When AlB2-type WB2 [P6/mmm] is calculated with PET-OMAD-S (machine-learned potential), the highest zone-centre vibration of the computed cell is 868.5 cm⁻¹.

When MoV6W [Amm2] is calculated with PBEsol, the volume is 13.6 Å³ per atom.

We ran PBEsol on IrRh2Al3 [Cmmm] and found that its longitudinal speed of sound in a polycrystal is 6.095 km/s, its transverse speed of sound in a polycrystal is 3.336 km/s and its elastic Debye temperature is 468.6 K.

When CaPtSn [P4/nmm] is calculated with HISS, the lowest optical phonon at the zone centre (negative if imaginary) is -34.34 cm⁻¹.

When TiCoGe [P63/mmc] is calculated with PET-OMat-S (machine-learned potential), the shear modulus (Hill average) is 52.42 GPa, the Young's modulus (Hill average) is 141.6 GPa, the elastic constant C11 is 279.5 GPa, the elastic constant C12 is 142.6 GPa, the elastic constant C13 is 117.2 GPa and the elastic constant C33 is 170.6 GPa.

We ran PET-OMat-S (machine-learned potential) on F2TeTh [Pmmn] (-2.4% uniaxial strain along [001]) and found that its volume is 19.6 Å³ per atom.

When RhCu7 [Fm-3m] is calculated with PBEsol (remark: without LO-TO splitting), the top optical phonon is 283 cm⁻¹.

When Ga3VO7 [R3m] (+2% biaxial strain in the (11-20) plane) is calculated with PBEsol, the energy relative to the unstrained cell is 6.450 meV/atom and the mean in-plane stress, positive in tension is 4.356 GPa.

We ran HSE06 on Cs2CdSnBr6 [Fm-3m] (on the lattice of Cs2CdSnCl6) and found that its mean distance to the nearest neighbour is 2.911 Å and its mean distance from the Br site to its 2 nearest neighbours is 2.721 Å.

When AlInN2 [R3m] (+1.6% biaxial strain in the (10-10) plane) is calculated with HSE06, the calculated smallest direct gap is 1.732 eV. In experiments on Al0.5In0.5N (alloy, wurtzite, P63mc), the optical gap is 2.56 eV (film, sputtered on sapphire, degenerate n-type 10^20-10^21 cm-3, Burstein-Moss shifted).

When Ge3Ni2Ru [P4/mmm] is calculated with HSE06, the energy of formation is -0.16 eV per atom.

We ran PET-MAD-S 1.6 (machine-learned potential) on NbSi2Ti [Amm2] and found that its volume is 15.0 Å³ per atom.